Task: estimate the transition-state theory on HSE06-D3(BJ)//r²SCAN+rVV10 with a ωB97M-V cluster correction result for the etch step (*O)2(*S)SiF + HF(g) → (*O)2SiF2 + *SH (HF breaking the Si-S back bond; S in place of one of the site's O neighbours) on α-cristobalite SiO₂(101) at a single-silanol coverage of 4.9 groups/nm² (1.63 nm² cell) (remark: r2SCAN+rVV10 missed its lab check on barriers; a higher saddle may lie on the way).
Answer: log10 of the rate of crossing the barrier in s⁻¹ (from the gas at 1 Torr, per free site, 250 °C) -7.7, log10 of the rate of crossing the barrier in s⁻¹ (from the gas at 1 Torr, per free site, 600 °C) -3.6, log10 of the rate constant of crossing the barrier in s⁻¹ (from the adsorbed state, 25 °C) -16.2, log10 of the rate constant of crossing the barrier in s⁻¹ (from the adsorbed state, 250 °C) -3.8 and log10 of the rate constant of crossing the barrier in s⁻¹ (from the adsorbed state, 600 °C) 2.8

Q: What does transition-state theory on r²SCAN+rVV10 give for the etch step Cl(g) → Cl (on the site's own Si), with the surface's Si-Si and Si-Si (the named bond) parted (the first reaction of Cl• near the Si-Si back bond of (*Si)2SiCl2; once the site has reacted with 1 Cl2) on Si(111) with one Cl on each top Si atom (1.15 nm² cell) (remark: this method missed its lab check on barriers; an adsorbed atom starts beneath the surface; another bond may react more easily; includes the strain of a crowded layer; semilocal DFT tends to lower or remove radicals' barriers; without the halogen atom's spin-orbit coupling)?
A: The log10 of the rate of crossing the barrier in s⁻¹ (from the gas at 1 Torr, per free site, 600 °C) is 4.7.